Simulation summary

Cd2Si2P3As (space group C2, monoclinic) / HSE06 / hole mass (harmonic mean over directions): 0.264 m_e / shear modulus (Hill average): 41.39 GPa / Young's modulus (Hill average): 105.8 GPa / highest zone-centre vibration of the computed cell: 486.8 cm⁻¹ / Poisson's ratio (Hill average): 0.278 / longitudinal speed of sound in a polycrystal: 5.624 km/s
ZnSiGeO5 (space group C2/c, monoclinic) / r2SCAN+D3(BJ) (remark: doubtful) / hole mass (harmonic mean over directions): 2.514 m_e
Ag2InGaO4 (space group P-3m1, trigonal) / r2SCAN (remark: doubtful) / hole mass (harmonic mean over directions): 1.261 m_e
Al3PAs2 (space group P3m1) / LDA / hole mass (harmonic mean over directions): 0.278 m_e
YSc3Al2N6 (space group P2/m) / PBEsol (remark: doubtful: the gap is so narrow that the bands may be inverted) / hole mass (harmonic mean over directions): 0.279 m_e
caesium tellurate (Cs2TeO4) (space group I-42m, tetragonal) / PBEsol (remark: doubtful) / hole mass (harmonic mean over directions): 7.015 m_e
AsTeCl (space group P63mc, hexagonal) / LDA (VWN) / hole mass (harmonic mean over directions): 0.657 m_e
Hg2Zn3S2Te3 (space group R3m) / HSE06 (remark: doubtful: the gap is so narrow that the bands may be inverted) / hole mass (harmonic mean over directions): 0.175 m_e
K4HClBr2 (space group P2/m) / TM (remark: doubtful) / hole mass (harmonic mean over directions): 4.720 m_e
Ga3Al3Te2SeS3 (space group P31m, trigonal) / mTASK (remark: doubtful) / hole mass (harmonic mean over directions): 0.311 m_e
CsKSe (space group P4/nmm, tetragonal) / PBEsol / hole mass (harmonic mean over directions): 1.482 m_e / shear modulus (Hill average): 6.97 GPa / Young's modulus (Hill average): 18.25 GPa / elastic constant C11: 26.60 GPa / elastic constant C12: 6.03 GPa
MgZn2Hg3Se4Te2 (space group Cm, monoclinic) / AM05 / hole mass (harmonic mean over directions): 0.173 m_e / energy of mixing from MgZn5Se4Te2 and MgHg5Se4Te2 in the P31m structure: -3.617 meV/atom